{"formula": "amorphous InGaZnO4 (cooled at 3 K/ps)", "case": "O atom (neighbours Ga at 1.87 Å (which has 4 O), Zn at 2.13 Å (4 O), In at 2.27 Å (5 O), In at 2.53 Å (4 O); 1.94 Å from the defect) at an O vacancy (charge +1; the missing O was bonded to 2 In and 1 Zn; nearest metals In at 2.0 Å, In at 2.1 Å, Zn at 2.1 Å, Ga at 2.9 Å and Zn at 3.4 Å)", "xc": "LAK on r2SCAN geometries", "remark": "not checked against measurements; a learned potential made the glass; this form is never the stable one in HSE06", "isotropic ¹⁷O hyperfine coupling [MHz]": -75.5, "principal ¹⁷O hyperfine value (smallest in size) [MHz]": -69.1, "principal ¹⁷O hyperfine value (middle in size) [MHz]": -69.3, "principal ¹⁷O hyperfine value (largest in size) [MHz]": -88.0}